## cubic Y2O3 (space group Ia-3), F-F pair (F_O–F_O), charge -1, spin 1/2, about C1 symmetry, nucleus: F with 4 Y at 2.33 to 2.42 Å, 1 F at 2.49 Å and 4 O at 2.58 to 2.65 Å, part of the defect, 4.5 Å from the atom with the most spin
DD-PBE0 on HSE06 geometries results
isotropic ¹⁹F hyperfine coupling a: -0.01 MHz
axial ¹⁹F hyperfine coupling b (A∥ = a + 2b): 0.32 MHz
net spin on the atom (in its Voronoi cell): 0.000 electrons